Q: What does r2SCAN give for the (001) face of monoclinic Mg-Ni-Ga compound Mg3NiGa3 (space group C2/m) (without spin polarization)?
A: The electron work function is 4.0 eV.

Q: What does r2SCAN give for CaLa2B10O19 (space group C2)?
A: The K_0 is 116 GPa.

Q: What does r2SCAN+rVV10 give for monoclinic In3AsTeSe2 (space group Cm)?
A: The K_0 is 32 GPa.

Q: What does r2SCAN give for a neutral Se monovacancy in hexagonal barium molybdenum selenide BaMo3Se3 (space group P63/m) (at the Se-rich extreme)?
A: The energy of formation is 3.5 eV.

Q: What does r2SCAN give for tetragonal Fe-Ga-Al compound FeGa2Al6 (space group P4/nbm)?
A: The root-mean-square band velocity at E_F is 4.38 10⁵ m/s, the plasma frequency for light polarized along a is 3.86 eV, the ħω_p,b is 3.86 eV and the plasma frequency along the c axis is 2.31 eV.

Q: What does HSE06+D3 give for tetragonal copper aluminum telluride CuAlTe2 (space group I-42d)?
A: The magnetic moment is 0.0 μ_B/atom.

Task: estimate the HSE06 result for matlockite-type SrClF (space group P4/nmm).
Answer: formation energy per atom -3.4 eV per atom

Task: estimate the PBEsol result for O'3-NiNaO2.
Answer: rigidity modulus 69 GPa and Young's modulus E 175 GPa

Task: estimate the G0W0 from r2SCAN result for NaHoHf2O6 (space group Imm2) (remark: 4f levels left out).
Answer: computed E_g^QP (G₀W₀) 6.71 eV

Q: What does r2SCAN+rVV10 give for the (100) face of orthorhombic rhodium tungsten selenide RhW7Se16 (space group Amm2)?
A: The γ_surf is 0.2 J m-2.

Task: estimate the r2SCAN+rVV10 result for tetragonal Ge3Si (space group P-4m2).
Answer: elongation of the Wulff shape 1, Wulff shape flatness 1.02, weighted surface energy γ̄ (Wulff shape) 1.35 J m-2, formation energy at a particle size of 5 nm 0.236 eV per atom, sphericity of the Wulff shape 0.97 and area fraction of {001} facets in the Wulff shape 0.0 %

Q: What does r2SCANh give for Ag8Al7MoO16 (space group P-3m1)?
A: The computed band gap is 1.0 eV.